U3PaK4O12 (space group Im-3m) / r2SCAN+U / m*_DOS (electrons): 6.0 m_0 / conduction-band effective DOS at 300 K: 3.7e+20 cm⁻³ / ΔE to next CB (same spin): 0.00 eV / valence-band density-of-states effective mass: 47 m_0 / valence band effective density of states Nv at 300 K: 8.1e+21 cm⁻³ / valence-band separation Ev1 − Ev2 within the VBM spin channel: 0.00 eV